Computed values

Crystal & Symmetry & Theory & CIE 1976 lightness & CIELAB a* (+ red, − green) & b* & CIELAB chroma C* \\
\hline
InNb$_{5}$ & P4/mmm & r2SCAN & 81 & 1 & 3 & 3 \\
GePSc$_{4}$Te$_{2}$ & P2/m & r2SCAN & 67 & 4 & 1 & 4 \\
Ta4AlGeC2 & P-6m2 & r2SCAN & 75 & 7 & 4 & 8 \\
PRhTh & P6$_{3}$/mmc & r2SCAN & 72 & -1 & -11 & 11 \\
Ge$_{2}$Rh$_{3}$SiTi$_{3}$ & P$\bar{6}$2m & r2SCAN & 77 & 0.00 & -3 & 3 \\
SrBi2 & P21/m & r²SCAN+rVV10 & 79 & 2 & 0.00 & 2 \\
LaSbTe & P4/nmm & r²SCAN+rVV10 & 59 & 2 & -13 & 13 \\
Cd$_{3}$Gd & P6$_{3}$/mmc & r2SCAN & 81 & -2 & 6 & 7 \\
Mo$_{4}$ScZr & F$\bar{4}$3m & r2SCAN & 85 & -3 & 4 & 5 \\
NbFe2Ir & P4/mmm & r2SCAN & 82 & -1 & 3 & 3 \\
As$_{3}$Ca$_{2}$Ni$_{4}$Pt & P$\bar{4}$m2 & r2SCAN & 78 & 2 & 5 & 5 \\
Ga$_{7}$NiY$_{2}$ & P4mm & r2SCAN & 83 & 0.00 & 2 & 2 \\
IrPdScY & F$\bar{4}$3m & r2SCAN & 79 & 1 & 23 & 23 \\
Rh$_{5}$RuY$_{6}$ & Cmmm & r2SCAN & 72 & 6 & 11 & 12 \\
FeCo5Al4 & P4/mmm & r2SCAN & 77 & 0.00 & 2 & 2 \\
Ca2Ag4Zn3In & P-4m2 & r2SCAN & 93 & -1 & 5 & 5 \\
Hg$_{2}$Na$_{3}$ & P4$_{2}$/mnm & r2SCAN & 90 & 1 & 8 & 9 \\
AlFeHfPd & F$\bar{4}$3m & r2SCAN & 73 & -3 & 5 & 5 \\
Cr$_{2}$Si$_{2}$Tm & I4/mmm & r2SCAN & 77 & 3 & 10 & 10 \\
Mg$_{5}$Rh$_{6}$Si & Cmmm & r2SCAN & 79 & 0.00 & 4 & 4 \\
AlSiTa$_{6}$ & Pm$\bar{3}$ & r2SCAN & 80 & -2 & 1 & 2 \\
Mg$_{2}$Tl & P$\bar{6}$2m & r2SCAN & 90 & 0.00 & -1 & 1 \\
rock-salt InSe & Fm$\bar{3}$m & r2SCAN & 48 & -5 & -32 & 33 \\
Mg$_{8}$Pd$_{2}$Sn & Imm2 & r2SCAN & 88 & -3 & 0.00 & 3 \\
Ag4GaSn & Imma & r2SCAN & 84 & 2 & -3 & 4 \\
CaZn & Pnma & r2SCAN & 88 & -2 & 6 & 6 \\
CdPd$_{2}$Pt & Cmmm & r2SCAN & 84 & 0.00 & 5 & 5 \\
Ir$_{2}$La$_{4}$S & C2/m & r2SCAN & 62 & 2 & -9 & 9 \\
MnTa$_{5}$ & C2/m & r2SCAN & 80 & 0.00 & 1 & 1 \\
Au5InGe & P4/mmm & r2SCAN & 87 & 1 & 6 & 6 \\
Pd5Zn2Al & I4/mmm & r2SCAN & 83 & -1 & 6 & 6 \\
NiSY$_{2}$ & Cmcm & r2SCAN & 76 & 4 & 9 & 10 \\